Computed values

According to HSE06, Hf3IrAu2Al3(10-10) surface [P-62m, No. 189] (film 17.3 angstroms in thickness) has a theoretical band gap of 0.00 eV. At the rSCAN level, W substituting for Cr in K2Cr2O7 [C2/c] (1 in 8) shows a theoretical widest gap near the Fermi level of 3.053 eV and a theoretical gap between filled and empty levels of 3.053 eV. According to r2SCAN+rVV10, Zr-site Nb (NbZr) in ZrMoSi4C6 [Pmm2, No. 25] (substituted fraction x = 1/4) has a density of states within about 0.4 eV of the Fermi level of 0.208 states/eV per atom. According to HSE06, a (11-20)-oriented slab of HgZnS2 (slab thickness of about 8 Å, indexed in the ordered cell, S atoms nearest the surface replaced with Te) has a theoretical smallest direct gap of 2.390 eV. According to PBEsol, Nb2Pd [Fmmm, No. 69] has a volume of 16.4 Å³/atom. According to PBEsol, Cd4ZnS5(11-20) surface [R3m, No. 160] (film 8.1 angstroms in thickness) has an electron affinity of 4.26 eV. According to BLYP, the (100) surface of BaIrRhP2 [I-4m2] (5.9 Å film) has a density of states within about 0.2 eV of the Fermi level of 0.512 states/eV per atom. According to HSE06, a neutral H interstitial in Pt3Sn2 [Cmcm] (30-atom cell) has a density of states within about 0.4 eV of the Fermi level of 0.294 states/eV per atom. At the r2SCAN level, Ti8PbO9 [R3m, No. 160] (far configuration) shows a lattice constant a of 8.922 Å, a lattice constant c of 16.96 Å and a shortest distance between the two Pb atoms of 5.875 Å. At the rVV10 level, Hf substituting for V in Nb6VAl [Pm-3] (1 in 4) (remark: doubtful: it includes the strain energy of another functional's geometry) shows a substitution energy of 0.16 eV. According to DD-r2SCANH, Li-site Ca (CaLi) in ferroelectric LiTaO3 [R3c, No. 161] (substituted fraction x = 1/8) (remark: doubtful: the k-mesh, or the interpolation on it, may be too coarse) has a theoretical widest gap near the Fermi level of 4.732 eV, a net spin moment of the cell of 1 μB and a largest spin moment on one atom of 0.185 μB. In the lab, undoped LiTaO3 (R3c) shows a band gap of 4.7 eV. According to vdW-DF-C09, the neutral Rh self-interstitial (Rh_i) in Ba8RhPtAg2 [P2/m, No. 10] (relative to the pure elements, supercell of 24 atoms) (remark: doubtful: it includes the strain energy of another functional's geometry) has a formation energy of 0.47 eV. According to MS-PBEl, Y6Al2N [Fm-3m, No. 225] has a density of states within about 0.4 eV of the Fermi level of 0.750 states/eV per atom. According to PBEsol, Pt substituting for Pd (next to 8 Pd and 4 Ta) in TaPd6Te [P4/mmm] (1 in 24) has a substitution energy of -0.26 eV. At the LDA level, an ultrathin sheet of Li2HfCl6 [R-3, No. 148] (number of layers: 1) shows an electron affinity of 4.53 eV. At the HSE06 level, B-site P (PB) (6-fold site) in Nb7Ru6B8 [P6/m, No. 175] (substituted fraction x = 1/16) shows a density of states within about 0.4 eV of the Fermi level of 0.318 states/eV per atom.